amorphous InGaZnO4 of low density (4.75 g/cm³), O atom (neighbours Ga at 1.83 Å (which has 4 O), Zn at 1.94 Å (4 O), In at 2.08 Å (4 O)), defect-free, quenched sample 4, 1 eV broadening, energy scale calibrated to ZnO's measured peak by r2SCAN with a full core hole (remark: not checked against measurements; a learned potential made the glass) → O K-edge XAS peak cross-section (1st of 3 peaks) 1.04 Mb, cross section at the 2nd of 3 maxima in the O K-edge NEXAFS 0.76 Mb, O K-edge absorption cross section at the 3rd of 3 peaks 0.42 Mb